At the r2SCAN+rVV10 on rescaled r2SCAN geometries level, the V_Hf–I complex in HfN (Fm-3m) (I neighboring 6 N and 12 Hf, vacancy creation included, reference states: I2(g) for added I, elemental hafnium for removed Hf) (remark: not checked against measurements) shows a solution energy E_sol excluding zero-point energy of 8.48 eV and a heat of solution with the ZPE correction calculated in r2SCAN of 8.50 eV.
According to DFT-r2SCAN, an interstitial Ni in phosphosilicate glass, one P to every eight Si (total cell charge 0, mean over cells of the lowest-energy site) (remark: not checked against measurements; the glass is a bond-switching model) has a solution energy with respect to elemental bulk Ni of 2.31 eV and a solution energy relative to an isolated Ni atom of -2.28 eV.
According to RPBE on r2SCAN geometries, Ga on Nb's site in NbSi2 (P6222) (remark: not checked against measurements) has a dissolution energy of Ga with elemental bulk Ga and Nb as reference states of 4.08 eV.
At the r2SCAN+rVV10 on r2SCAN geometries level, an Rh atom dissolved interstitially in amorphous ZrO2 (net charge +3, Fermi energy at midgap, cell average over ground-state sites) (remark: not checked against measurements; a learned potential made the glass) shows a solution energy with respect to elemental bulk Rh of 1.66 eV and a solution energy relative to an isolated Rh atom of -4.13 eV.
According to PBEsol on r2SCAN geometries, an Ni atom dissolved interstitially in amorphous WO3 (net charge +3, Fermi energy at midgap, cell average over ground-state sites) (remark: not checked against measurements; a learned potential made the glass; charge or spin leaves the guest in some cells; the glass settled further in some cells; this method may prefer other sites) has a solution energy with respect to elemental bulk Ni of -0.48 eV and a solution energy relative to an isolated Ni atom of -5.94 eV.
At the RPBE on r2SCAN geometries level, an La atom dissolved interstitially in amorphous Ta50Si20N30 (initially placed in the largest voids and relaxed, averaged over sites) (remark: not checked against measurements; a learned potential made the glass; an estimate, as the glass settled further at some sites) shows a solution energy with respect to elemental bulk La of 0.83 eV.
At the HSE06 on r2SCAN geometries level, an Co atom dissolved interstitially in amorphous AlN (net charge +1, Fermi energy at midgap, cell average over ground-state sites) (remark: not checked against measurements; a learned potential made the glass) shows a solution energy relative to an isolated Co atom of -2.57 eV.
According to PBEsol on r2SCAN geometries, a tantalum-on-aluminum substitution (Ta_{Al}) in Ru2Al3 (I4/mmm) (lowest-energy inequivalent site, rich limits bounded by the elemental phases or spontaneous vacancy formation, competing compounds not considered) (remark: not checked against measurements) has a Ta impurity formation energy in the Ru-rich limit, referenced to bulk Ta of -1.29 eV and a Ta impurity formation energy in the Al-rich limit, referenced to bulk Ta of -0.17 eV.
According to r2SCAN+rVV10, one H2 molecule in Si52N56H16 model of Si-rich a-SiN:H with 13% hydrogen content (lowest-energy site in one cell, centered 2.73 Å from the nearest atom of the pristine glass, shortest H–H contact 2.65 Å) (remark: not checked against measurements; the glass is a bond-switching model) has a dissolution energy (referenced to the free gas, negative if favorable) of -0.15 eV and a ZPE correction to the solution energy of 0.06 eV.
According to optB86b-vdW on r2SCAN geometries, a gallium-on-silicon substitution (Ga_{Si}) in Ti5Si3 (P6_3/mcm) (remark: not checked against measurements) has a dissolution energy of Ga with elemental bulk Ga and Si as reference states of 0.87 eV.
At the RPBE on r2SCAN geometries level, an iron interstitial defect (Fe_{i}) in Ni3Si (Pm-3m) (remark: not checked against measurements; it pushes an atom of Ni off its site) shows a Fe defect formation energy (reference: elemental bulk Fe) of 3.62 eV.
According to RPBE on r2SCAN geometries, a gallium interstitial defect (Ga_{i}) in Ta5N6 (P6_3/mcm) (remark: not checked against measurements) has a Ga defect formation energy (reference: elemental bulk Ga) of 3.45 eV.
At the HSE06 on r2SCAN geometries level, an interstitial Ir solute atom in amorphous Si:H with c_H = 10 at.% (net charge -1, Fermi energy at midgap, cell average over ground-state sites) (remark: not checked against measurements; a learned potential made the glass; the glass settled further in some cells) shows a solution energy relative to an isolated Ir atom of -7.65 eV.
According to DFT-r2SCAN, a tantalum-on-gold substitution (Ta_{Au}) in AuAl2 (Fm-3m) (rich limits from the elemental reference phases or the onset of spontaneous vacancy formation, neglecting secondary compound phases) (remark: not checked against measurements) has a Ta impurity formation energy in the Au-rich limit, referenced to bulk Ta of 4.30 eV and a Ta impurity formation energy in the Al-rich limit, referenced to bulk Ta of 2.84 eV.
At the DFT-r2SCAN level, an iron-on-tantalum substitution (Fe_{Ta}) in Ta2AlC (P6_3/mmc) (remark: not checked against measurements) shows a dissolution energy of Fe with elemental bulk Fe and Ta as reference states of 2.00 eV.
According to PBEsol on r2SCAN geometries, substitutional antimony (Sb_{Ti}) in Ti (P6_3/mmc) (remark: not checked against measurements) has a Sb defect formation energy (reference: elemental bulk Sb) of -1.34 eV.